Calculated properties

| Crystal | Case | Theory | Remark | Result |
|---|---|---|---|---|
| tricarbonyl(1,3-cyclohexadiene)ruthenium adsorbed on bare TiN(100) | undissociated, 0.86 molecules/nm² | r²SCAN+rVV10 | this method missed its lab check | adsorption energy (negative if bound) -1.61 eV |
| Zr(NMe2)4 adsorbed on Mo(110), with half a layer of O in threefold hollows (2×1) | undissociated, 0.89 molecules/nm² | rev-vdW-DF2 | not checked against measurements; partly dissociated, with a bond stretched by over 18% | adsorption energy (negative if bound) -2.85 eV |
| Pt(MeCp)Me3 adsorbed on amorphous Al2O3 with 7.2 OH per nm² | coverage 0.90 per nm², intact | rev-vdW-DF2//r²SCAN+rVV10 | not checked against measurements; one small patch, and a learned potential made the glass; the surface is metastable, as it has a lower form | adsorption energy (negative if bound) -0.84 eV |
| adsorbed Co(CH₂CHCH₂)(CO)₃ on Co/Si-terminated CoSi(100) | - | rev-vdW-DF2 | this method missed its lab check; some starts fell apart, so it may be short-lived | adsorption energy E_ads (negative = bound) -2.01 eV; ΔE_form (ref. Co(s), CH₄(g), H₂O(g), H₂(g)) 7.04 eV |
| HNMe2 adsorbed on β-Si3N4(0001) with 6.0 OH and 6.0 NH per nm² | undissociated, 0.67 molecules/nm² | rev-vdW-DF2//r²SCAN+rVV10 | not checked against measurements; the surface is metastable, as it has a lower form | adsorption energy (negative if bound) -0.84 eV |
| H₂O on the fluorinated anatase TiO₂(101) surface, terminal F 5.2 nm⁻², bridging F 5.2 nm⁻² | undissociated, 0.86 molecules/nm² | HSE06-D3//r²SCAN+rVV10 | not checked against measurements | adsorption energy (negative if bound) -0.21 eV |
| SiH₄* on m-HfO₂(001) fluorinated with 7.6 bridging F per nm² | undissociated, 0.95 molecules/nm² | rev-vdW-DF2//r²SCAN+rVV10 | not checked against measurements; one of several forms of this termination; the surface is metastable, as it has a lower form | adsorption energy (negative if bound) -0.36 eV |
| ruthenium acetylacetonate Ru(acac)3 on ruthenium (0001) precovered with hydrogen at 5.0 atoms/nm² | 1.59 nm² cell, acac: acetylacetonate | optB88-vdW//rev-vdW-DF2 | the same calculation in rev-vdW-DF2 missed its lab check on clean surfaces; the search may have missed a lower arrangement of the layer | adsorption energy E_ads (negative = bound) -2.89 eV; change in adsorbate binding energy from the clean surface (positive = weakened, negative = strengthened) 0.18 eV |